compound & symmetry & functional & K$_0$ [GPa] & expt. \\
\hline
Ti$_{11}$OsO$_{24}$ & No. 21 & r²SCAN+U & 194 & - \\
Nb$_{15}$VAl$_7$SiC$_8$ & No. 156 & r2SCAN & 188 & - \\
AlVMoO$_7$ & No. 2 & r2SCAN & 97 & - \\
W2NiRu & Cmcm & r2SCAN & 301 & - \\
Ti$_2$AlSi$_3$ & No. 38 & r2SCAN & 133 & - \\
Y$_2$Sn$_3$Te$_6$ & No. 12 & r²SCAN+rVV10 & 38 & - \\
ilmenite-type LiTaO3 & R-3 & r2SCAN & 93 & LiTaO3 (R3c): bulk modulus = 124.6 GPa (single crystal, 298 K, constant E, Reuss value from measured single-crystal elastic constants) \\
Mg$_3$CdO$_4$ & No. 139 & r2SCAN & 160 & - \\
CsNbTeO$_6$ & No. 149 & r2SCAN & 53 & - \\
Pd$_{10}$AgAu$_5$In$_2$Sn$_2$ & No. 12 & r2SCAN & 154 & - \\
KCuSe & No. 194 & r²SCAN+rVV10 & 43 & - \\
Cu$_6$GaGe & No. 187 & r2SCAN & 146 & - \\
Pd$_6$Zn$_2$B & No. 225 & r2SCAN & 169 & - \\
Sr$_8$MgAl$_3$Nb$_4$O$_{24}$ & No. 83 & r2SCAN & 170 & - \\
TaMoC & P-3m1 & PBEsol & 281 & - \\
FeNiB & No. 5 & r2SCAN & 241 & - \\
BaCuAl$_4$Si$_2$ & No. 166 & r2SCAN & 72 & - \\
Ni$_3$MnO$_5$ & No. 12 & r²SCAN+U & 168 & - \\
Th$_2$FeIr$_5$B$_2$ & No. 127 & r2SCAN & 212 & - \\
CsSrSb & No. 129 & r²SCAN+rVV10 & 17 & - \\
Ti2OsPd2 & I4/mmm & r2SCAN & 208 & - \\
Ti$_2$Ga$_3$N & No. 164 & r²SCAN+rVV10 & 132 & - \\
Cs$_2$(N$_3$)I & No. 139 & r²SCAN+rVV10 & 18 & - \\
CaRh$_3$Ga$_2$ & No. 191 & r2SCAN & 141 & - \\
Sr$_{21}$Gd$_2$O$_{24}$ & No. 10 & r2SCAN & 93 & - \\
Pd$_2$RhTe$_2$Se & No. 62 & PBEsol & 127 & - \\
Sc$_3$ZrC$_3$ & No. 214 & r2SCAN & 126 & - \\
RbNaTlGaF$_6$ & No. 216 & r2SCAN & 51 & - \\
Al$_6$AsP$_5$ & No. 8 & r²SCAN+rVV10 & 89 & - \\
Mg4CdTe5 & I-4 & r²SCAN+rVV10 & 39 & - \\
Ni2Cu5Sn4Sb4 & P-3m1 & r2SCAN & 90 & - \\
ScHfZr$_2$N$_4$ & No. 166 & r2SCAN & 253 & - \\